OH-terminated amorphous SiO2 (4.1 OH nm⁻²), reaction O-H* + Ru(acac)3 → O-Ru(acac)2* + Hacac (Ru(acac)3 = tris(acetylacetonato)ruthenium) at a full inhibitor layer of bis(dimethylamino)dimethylsilane (bound by SiMe2(NMe2)2 + H* → SiC4H12N* + C2H7N; 2.1 per nm²), 1.45 nm² supercell, gas pressure 10 Pa; transition-state theory on rev-vdW-DF2//r²SCAN+rVV10 (remark: not checked against measurements; crowded by its periodic images; one patch of a glass that a learned potential made; the slab has a lower form; with estimated vibrations); k_B T² d ln k/dT for the reaction from the adsorbed state at 250 °C: 3.38 eV; log10 of the forward rate constant from the adsorbed state (s⁻¹) at 250 °C: -22.1
individual platinum atom on a bare (0001)-oriented alpha-Al2O3 substrate; transition-state theory on rev-vdW-DF2 with r²SCAN+rVV10's prefactor (remark: the same calculation in r2SCAN+rVV10 missed its lab check on barriers); per-path rate constant for hopping in the lowest-barrier direction at 25 °C: 240 s⁻¹; per-path rate constant for hopping in the lowest-barrier direction at 100 °C: 25000 s⁻¹; per-path rate constant for hopping in the lowest-barrier direction at 250 °C: 4.7e+06 s⁻¹; per-path rate constant for hopping in the lowest-barrier direction at 400 °C: 8.8e+07 s⁻¹
OH-terminated amorphous HfO2 (6.7 OH nm⁻²), reaction O-H* + HfCp2Me2 → O-Hf(C5H5)2Me* + CH4 (HfCp2Me2 = bis(cyclopentadienyl)dimethylhafnium) at a full inhibitor layer of trimethoxy(propyl)silane (bound by Si(nPr)(OMe)3 + H* → SiC5H13O2* + CH4O; 2.5 per nm²), less one molecule per cell,, 1.19 nm² supercell, gas pressure 10 Pa; transition-state theory on optB88-vdW//r²SCAN+rVV10 (remark: not checked against measurements; one patch of a glass that a learned potential made; with estimated vibrations); log10 of the net rate per site in s⁻¹ at 150 °C, ignoring competing reactions: -4.6; log10 of the net rate per site in s⁻¹ at 250 °C, ignoring competing reactions: -3.8; log10 of the net rate per site in s⁻¹ at 350 °C, ignoring competing reactions: -3.6
CH2CHC(O)CHCHCHCH(a) → CH2CHC(O)CHCHCHC(a) + H(a) on the Ni(111) facet; harmonic transition-state theory on optB88-vdW//rev-vdW-DF2 (remark: the same calculation in rev-vdW-DF2 missed its lab check on barriers; close to its periodic image, so may depend on the cell's size); log₁₀ of the forward rate constant k_f (s⁻¹) at 200 °C: 7.7; log₁₀ of the forward rate constant k_f (s⁻¹) at 300 °C: 8.7; log₁₀ of the forward rate constant k_f (s⁻¹) at 400 °C: 9.4; log10 of the reverse rate constant in s⁻¹ at 300 °C, per site at unit coverages: 8.1
single Cl-for-O substitution in an amorphous oxide with cation composition In:Ga:Zn = 5:1:3, threefold O site in the pristine host, with Zn at 1.99 Å and In at 2.05 and 2.09 Å; HSE (remark: a learned potential made the glass; not checked against measurements; one site in one model); energy of reaction of ½Cl2 with the oxygen vacancy of charge 0 to give a filled site of charge +1 (Fermi level at the bottom of the conduction band, negative if energetically favourable): -1.77 eV; energy of reaction of ½Cl2 with the oxygen vacancy of charge +2 to give a filled site of charge +1 (Fermi level at the bottom of the conduction band, negative if energetically favourable): -1.81 eV
the reaction CH3CHC(CH)CHCHCH* → CHCHCHCCH* + CH3CH* on Si-terminated CoSi2(111); RPBE//rev-vdW-DF2 (remark: not checked against measurements); ΔE_r (each adsorbed species calculated separately): -0.10 eV
gas-phase dissociative ionization e⁻ + BH(OiPr) → B(OiPr) + H⁺ + 2 e⁻; ωB97M-V//ωB97X-D3(BJ) (remark: not checked against measurements); minimum energy thermochemically required for the reaction at 0 K: 15.68 eV
amorphous mixed oxide of indium, gallium and zinc in the atomic proportions 1:3:6, O atom (neighbours Ga at 1.84 Å (which has 4 O), Ga at 1.87 Å (5 O), Zn at 1.92 Å (4 O)), defect-free quenched configuration #4, spectral broadening 1 eV, measured ZnO peak used as the energy calibration standard; LAK with a full core hole on r²SCAN geometries (remark: not checked against measurements; a learned potential made the glass); O K-edge XANES peak height (absolute cross section, peak 1 of 2): 1.13 Mb; O K-edge XAS peak cross-section (peak 2 of 2): 0.36 Mb
Rh atom inserted into amorphous Al2O3, E_F = E_g/2 above the VBM; r²SCAN+rVV10 on r²SCAN geometries (remark: not checked against measurements; a learned potential made the glass); minimum-energy charge state q: 1 e
clean Mo(110), O atom (bonded to H and C, and to Mo of the surface) of intact adsorbed tBuCOOH, surface coverage 0.89 nm⁻²; r²SCAN on r²SCAN+rVV10 geometries; Bader charge on O in the ground state: -1.21 e; O Bader charge (core-hole state, incl. hole charge): -0.84 e; screening electrons gained by the adsorbate with the core hole (Bader count, which overstates charge transfer): 0.55
ZrCp(NMe2)3 adsorbed on chlorinated rutile TiO2(110), with 2.6 terminal Cl and 2.6 bridging Cl per nm², 0.87 intact molecules per nm²; r²SCAN+rVV10 (remark: not checked against measurements; the gap nearly closes, so it's sensitive to the cell and method; depends on the slab's thickness); adsorbate binding energy E_b (more negative = stronger binding): -1.37 eV
acid hydrolysis of the Ta–O bond in the Ta2O5 cluster model TaO(OH)2-OTaO(OH)2 by aqueous H3O⁺, 3 additional explicit water molecules, 1 M etchant, hydrolysis; ωB97M-V/SMD//B3LYP-D4 (remark: this method missed its lab check; includes the metal's uptake of water; the metal may hold too few waters; forms with a further bridge, which can be much lower, were left out); electronic energy ΔE of the prereaction complex referenced to the free reactants: -158.1 kJ/mol; electronic barrier to Ta–O bond scission measured from the separated reactants: -80.8 kJ/mol; E_el(product complex) − E_el(separated reactants): -83.1 kJ/mol
reaction cyclo[C(CH2CH3)(SiH2)CHCHCHCH]* → cyclo[C(CH2CH3)(SiH)CHCHCHCH]* + H* on Si-terminated NiSi2(111); r²SCAN+rVV10//rev-vdW-DF2 (remark: the same calculation in rev-vdW-DF2 missed its lab check); barrier height from the adsorbed reactant to the transition state: 0.49 eV
CH3CH2CH adsorbed on Si-terminated C49-TiSi2(021) (axes a < c < b); optB88-vdW//rev-vdW-DF2 (remark: the same calculation in rev-vdW-DF2 missed its lab check); energy of formation from CH4(g) and H2(g): 1.77 eV
AlMe2Cl adsorbed on bare wurtzite ZnO(10-10), 0.75 intact molecules per nm²; RPA@PBEsol//r²SCAN+rVV10 (remark: not checked against measurements; counts from the monomer, though the vapour can be largely dimers; at best metastable, as a reacted form is lower in r2SCAN+rVV10); adsorbate binding energy E_b (more negative = stronger binding): -2.58 eV
wurtzite AlN with Sc on 16.7% of the cation sites, (0001) film at -1% biaxial strain, one quasi-random Al40Sc8N48 cell; HSE06 on r²SCAN+rVV10 geometries (remark: this method missed its lab check); calculated band gap E_g (counting any defect levels): 5.35 eV
unimolecular decomposition of TiCl4(NH3)(g) to TiCl3(NH3)(g) and Cl(g); B2GP-PLYP-D3(BJ)//ωB97X-D3(BJ) (remark: not checked against measurements); ΔE_diss(0 K): 3.39 eV
a 6-atom Cu cluster on Ti(0001), unreacted with the surface; GGA-PBEsol (remark: the same calculation in r2SCAN+rVV10 missed its lab check; the program warned about an electronic state; the slab's magnetism may be an artefact); energy of the heaped or upright form less the flat-lying form: 1.33 eV
WN [Pm-3m], Cu migration by the interstitial mechanism; HSE06 on r²SCAN geometries (remark: not checked against measurements; a lower path may be missing; a hybrid on so coarse a k-mesh is unreliable in a metal); 3D migration barrier: 4.71 eV
the gas-phase reaction Ta(NtBu)(OMe)3 → Ta(NtBu)(OMe)2 + OMe; a collision-limit estimate on ωB97M(2)//PBE0-D3(BJ) (remark: not checked against measurements); log10 of the upper-bound first-order rate constant (s⁻¹) in the high-pressure limit at 200 °C: -31.4; log10 of the upper-bound first-order rate constant (s⁻¹) in the high-pressure limit at 300 °C: -22.2; log10 of the upper-bound first-order rate constant (s⁻¹) in the high-pressure limit at 400 °C: -15.8
4H-SiC, iridium interstitial, spin-polarized, total moment 0 μB at charge state +3 and 1 μB at charge state +2; DD-r²SCAN + one-dimensional multiphonon theory with HSE06 coupling (remark: one charge is never the lowest (negative U); the repulsion is overstated; such values missed their lab check badly, and real capture can be far faster); hole capture cross section by direct multiphonon emission at 300 K for the defect in charge state +2: 7.5e-23 cm²
the reaction C6H6* → CHCHCHCHCHCH* on Cu(111); rev-vdW-DF2; C···C distance in the TS, breaking bond: 2.38 Å; absolute value of the transition-state imaginary frequency, frozen slab: 206 cm⁻¹; net Bader charge on the adsorbate in the activated complex: -0.70 e; ΔZPE‡ (forward): -0.17 eV
AlN, carbon interstitial, charge +3, spin 1/2, about C3v symmetry, nucleus: Al with 4 N at 1.81 to 1.94 Å and 1 C at 2.24 Å, 2.24 Å from the atom with the most spin, mean of 3 alike; PBEsol on HSE06 geometries (remark: this charge is never the stable one; a lower, rearranged state exists); integrated spin magnetization in the atom's Voronoi volume: 0.008 electrons
one Cs atom on free-standing graphene with a divacancy; HSE06+rVV10 on r²SCAN+rVV10 geometries (remark: the same calculation in r2SCAN+rVV10 missed its lab check); binding strength at the deepest site, measured from the isolated atom (positive if bound): 2.60 eV; E_TS (through-sheet penetration, free atom = 0): 5.59 eV; lowest-energy-site energy with respect to an adatom on the pristine monolayer: -0.95 eV; E_TS for penetration vs. adatom on the pristine sheet: 7.24 eV